Simulation summary

low quartz (silicon(IV) oxide), Mg_Si–Mg_Si, charge -1, spin 1/2, about C1 symmetry, nucleus: Si with 4 O at 1.60 to 1.70 Å, 2.63 Å from the atom with the most spin by DD-PBE0 on HSE06 geometries (remark: the isotropic part lacks core polarization) => Fermi-contact hyperfine coupling a for silicon-29 9.78 MHz, anisotropic ²⁹Si hyperfine constant b (A∥ = a + 2b) -0.68 MHz
clean (-111) face of HfO2 in the monoclinic phase, surface Hf atom (bonded to 5 O, and to N of the adsorbate; 1.1 Å below the adsorbate-free surface's top heavy atom) beside the adsorbed product of the step Hf(NMe2)3* → Hf(NMe2)2* + NMe2* (earlier: Hf(NMe2)4 dissociates at its bond to NMe2), at a coverage of 0.76/nm² by HSE06 ΔSCF on r2SCAN+rVV10 geometries (remark: its lab check passed, but had no case like this; its calibration, in a metal, may not carry over; the product may have lower forms; less sure for a transition metal in a compound) => BE(Hf 4f7/2) relative to E_vac of the surface prior to adsorption (single-line experimental calibration) 21.54 eV